HF2⁻-induced rupture of the Si–Si bond in the model SiGeSn cluster Si(SiH3)(SnH3)(OH)-SiH3 in water, 3 added explicit waters, c(etchant) = 1 mol/L, associative path instead of the lowest path located / LC-ωPBE-D3(BJ)/SMD//B3LYP-D4 (remark: this method missed its lab check; rough, as a constrained structure stands in for a saddle) / effective activation Gibbs energy at 25 °C (maximum rise above the lowest preceding minimum, reactants included) 115.3 kJ mol⁻¹
the aqueous oxidation of the Si-Ge bond of Si(GeH3)2(OH)-GeH3 (a cluster model of SiGe) by peracetic acid, 3 further explicit waters, etchant at 1 mol/L, an alternative to the lowest path found, one-step oxidation / LC-ωPBE-D3(BJ)/SMD//B3LYP-D4 (remark: this method missed its lab check; ωB97M-V's barriers for Ge and SiGe are far above those from measured etch rates) / effective activation Gibbs energy at 25 °C (maximum rise above the lowest preceding minimum, reactants included) 119.6 kJ mol⁻¹
water attack on the SiN_x model cluster Si(OH)3-NHSiH3 in the aqueous phase with rupture of the Si–N bond, associative reaction in pure water with 3 more waters included explicitly, alternative to the lowest route found / LC-ωPBE-D3(BJ)/SMD//B3LYP-D4 (remark: this method missed its lab check; ωB97M-V's Si-N barriers are far below those from measured etch rates) / effective activation Gibbs energy at 25 °C (maximum rise above the lowest preceding minimum, reactants included) 89.6 kJ mol⁻¹
aqueous-phase reaction in which the ClO⁻ anion oxidizes the Si-H bond of a Si(SiH3)3-H cluster used to model silicon, extra explicit H2O: 3, etchant: 1 M, path: alternative to the lowest found, mechanism: one-step oxidation / LC-ωPBE-D3(BJ)/SMD//B3LYP-D4 (remark: this method missed its lab check) / effective activation Gibbs energy at 25 °C (maximum rise above the lowest preceding minimum, reactants included) 132.2 kJ mol⁻¹